Calculated properties

Ir growth on the Ir(100) surface by thermal ALD with Ir(acac)3/O2/H2 cycles, doses: 10 Pa for 2 s then 100 Pa for 10 s then 100 Pa for 10 s, with 5 s purges, acac: acetylacetonate
functional: a mean-field microkinetic model on rev-vdW-DF2 (worse than guessing on published processes)
remark: this model missed its lab check; the model has no sink for the precursor's carbon, so any that stays limits growth; no sign that the precursor is stable; saturation is unsure, as dense layers rebuild the surface; the precursor may go on decomposing, so the real window may end far lower; the film may be impure; near this end, the outcome rests on a by-product's vapour pressure, which is very unsure; near this end, etching may be this functional's error
top of the ALD temperature window over a 50 to 400 °C sweep: 350 °C

thermal ALD of Ru on Ru(0001) from Ru(hfac)2(CO)2, then O2, then CH3OH, doses: 10 Pa for 2 s then 100 Pa for 10 s then 100 Pa for 10 s, with 5 s purges, hfac: hexafluoroacetylacetonate
functional: a mean-field microkinetic model on optB88-vdW//rev-vdW-DF2 (worse than guessing on published processes)
remark: this model missed its lab check; the model has no sink for the precursor's carbon, so any that stays limits growth; no sign that the precursor is stable; the window has gaps
top of the ALD temperature window over a 50 to 400 °C sweep: 400 °C

thermal (non-plasma) ALD of cobalt on Co(0001): Co(Me-amd)2 followed by N2O, doses: 10 Pa for 2 s then 100 Pa for 10 s, with 5 s purges, Me-amd: N,N'-dimethylacetamidinate
functional: a mean-field microkinetic model on optB88-vdW//rev-vdW-DF2 (worse than guessing on published processes)
remark: this model missed its lab check; the model has no sink for the precursor's carbon, so any that stays limits growth; no sign that the precursor is stable; saturation is unsure, as dense layers rebuild the surface
top of the ALD temperature window over a 50 to 400 °C sweep: 400 °C

ABC-type thermal ALD of Rh on Rh(100) (A = CpRh(CO)2, B = O3, C = H2), doses: 10 Pa for 2 s then 100 Pa for 10 s then 100 Pa for 10 s, with 5 s purges
functional: a mean-field microkinetic model on r²SCAN+rVV10//rev-vdW-DF2 (worse than guessing on published processes)
remark: this model missed its lab check; the precursor already loosens a ligand as it lands; the model has no sink for the precursor's carbon, so any that stays limits growth; no sign that the precursor is stable; saturation is unsure, as dense layers rebuild the surface
top of the ALD temperature window over a 50 to 400 °C sweep: 400 °C

NiCl2/HCHO thermal ALD process for Ni on Ni(111), doses: 10 Pa for 2 s then 100 Pa for 10 s, with 5 s purges
functional: a mean-field microkinetic model on rev-vdW-DF2 (worse than guessing on published processes)
remark: this model missed its lab check; growth may be false or begin too cold, as the functionals may put it too far downhill; may miss an oxide, with no Hubbard U; saturation is unsure, as dense layers rebuild the surface; the precursor would condense; the film may be impure
top of the ALD temperature window over a 50 to 400 °C sweep: 300 °C

plasma-free ALD of Pt onto Pt(111) from (η5-CH3C5H4)Pt(CH3)3 and N2O, dosed in that order, doses: 10 Pa for 2 s then 100 Pa for 10 s, with 5 s purges
functional: a mean-field microkinetic model on rev-vdW-DF2 (worse than guessing on published processes)
remark: this model missed its lab check; the model has no sink for the precursor's carbon, so any that stays limits growth; no sign that the precursor is stable; rests on which adsorbates are assumed to crowd each other; the precursor may go on decomposing, so the real window may end far lower; the film may be impure
top of the ALD temperature window over a 50 to 400 °C sweep: 400 °C